formula & symmetry & functional & energy relative to wurtzite [meV atom⁻¹] \\
\hline
zinc-blende AlAs & F-43m & PET-MAD-S 1.6 (machine-learned potential) & -8.41 \\